DFT results

## rhombohedral RuCa₃O₆ [#148], (10-11) slab, top layer CaO₂, then Ru
DFT (r2SCAN) results
work function: 3.83 eV